First-principles data

hexagonal RuNi2Cu in P-6m2, No. 187 by DFT-LDA → electronic DOS in a window of about ±0.2 eV centered on the Fermi energy 1.059 states/eV per atom, average Fermi velocity 3.230 10⁵ m/s